crystal & space group & system & functional & mean density of states in a window of roughly ±0.2 eV centred on E_F [states/eV per atom] \\
\hline
Mo1 Nb1 Te4 & Amm2 & +1.6% uniaxial deformation along [100] & r2SCAN & 0.519 \\